Computed values

HSE06 predicts that an O monovacancy complexed with a substitutional Zr impurity at the Si site in quartz (silicon dioxide) [No. 154] (charge +1, spin 1/2, about C1 symmetry, nucleus: O with 2 Si at 1.59 to 1.65 Å, 1.59 Å from the atom with the most spin) (remark: this charge is never the stable one) has a spin-up minus spin-down p occupation in the atom's PAW sphere of 0.057 electrons.